Calculated properties

Formula & Space group & System & Functional & Result \\
\hline
Ca$_2$Rh$_3$Li & R-3m, no. 166 & - & r2SCAN+D3(BJ) & V/N 17 Å³ per atom \\
Hf$_6$Al$_3$CN$_2$ & C2/m, no. 12 & - & optB88-vdW & electronic density of states near the Fermi level (within about 0.4 eV) 0.304 states/eV per atom \\
BaCa$_3$O$_4$ & Cmmm, no. 65 & on the lattice of BaSr3O4 & HSE06 & calculated bandgap 4.5 eV \\
vanadium(IV) telluride (VTe$_2$) & P-3m1, no. 164 & on the lattice of SnTe2 & HSE06 & net magnetic moment μ 0.6 μB/atom \\